With r²SCAN, we obtain for PdBiSe (space group No. 156) a closest Pd–Se contact distance of 2.60 Å and a closest Bi–Pd contact distance of 2.74 Å.